Calculated properties

GaN, substitutional calcium impurity at the gallium site next to interstitial hydrogen, charge 0, atom: Ca with 4 N at 2.22 to 2.28 Å, part of the defect | PBEsol ΔSCF on r2SCAN geometries (remark: such values missed their lab check, which had only other elements) | Ca 2p BE shift referenced to the calcium-on-gallium defect with charge -1 1.04 eV